DFT results

amorphous In-Ga oxide (In:Ga = 3:1), O atom (bonded to 3 In; 2.73 Å from the defect) at an O vacancy holding two H (charge 0; as two H on metals; the missing O was bonded to 3 In; nearest metals In at 1.9 Å, In at 2.1 Å, In at 2.1 Å, In at 3.7 Å and In at 3.7 Å) | r²SCAN (remark: such values missed their lab check; a learned potential made the glass) | quadrupole coupling C_Q of ¹⁷O: -2.88 MHz | field-gradient asymmetry η: 0.81
amorphous ternary oxide containing indium and zinc in a mole ratio of 1 to 3, O atom (bonded to 1 In and 3 Zn; 2.88 Å from the defect) at interstitial H (charge -1; as H on metal; nearest metals Zn at 1.6 Å, Zn at 1.7 Å, Zn at 2.6 Å, Zn at 2.6 Å and Zn at 2.8 Å) | LAK on r²SCAN geometries (remark: such values missed their lab check; a learned potential made the glass; usually not the lowest form at this charge; includes a lasting rearrangement of the glass) | quadrupole coupling C_Q of ¹⁷O: 1.23 MHz
amorphous InGaZnO4 (cooled at 3 K/ps), O atom (bonded to 1 Ga and 3 Zn; 3.05 Å from the defect) at an O vacancy (charge 0; the missing O was bonded to 1 Ga and 2 Zn; nearest metals Ga at 1.4 Å, Zn at 1.8 Å, Zn at 1.9 Å, Ga at 2.9 Å and Ga at 3.0 Å) | r²SCAN (remark: such values missed their lab check; a learned potential made the glass) | quadrupole coupling C_Q of ¹⁷O: 2.09 MHz | field-gradient asymmetry η: 0.35
non-crystalline In–Ga–Zn oxide with [In]:[Ga]:[Zn] = 5:1:3, O atom (bonded to 3 In and 1 Zn; 2.67 Å from the defect) at an O vacancy holding one H (charge -1; as H on metal; the missing O was bonded to 2 In, 1 Ga and 1 Zn; nearest metals Ga at 2.0 Å, In at 2.2 Å, In at 2.2 Å, Zn at 2.3 Å and In at 3.4 Å) | HSE06 on r²SCAN geometries (remark: such values missed their lab check; a learned potential made the glass; it may ionize in a larger cell; metals trap two of the electrons, and in HSE06 such forms are almost never as stable as charge +1) | quadrupole coupling C_Q of ¹⁷O: -3.59 MHz